Calculated properties

r²SCAN run on trigonal GdTiSbO6 (space group P312, No. 149) finished: magnitude of e²qQ/h at the Ti site = 9.64 MHz, highest nuclear quadrupole resonance frequency of titanium = 2.07 MHz, Vzz(Sb) = 2.42 ×10²¹ V/m², quadrupole asymmetry parameter for antimony = 0.00, magnitude of e²qQ/h at the Sb site = 31.8 MHz, highest nuclear quadrupole resonance frequency of antimony = 9.54 MHz
r²SCAN run on monoclinic Rb2SrP2O6 (space group C2/m, No. 12) finished: magnitude of e²qQ/h at the Sr site = 11.6 MHz, highest nuclear quadrupole resonance frequency of strontium = 1.86 MHz, Vzz(P) = -0.73 ×10²¹ V/m², quadrupole asymmetry parameter for phosphorus = 0.21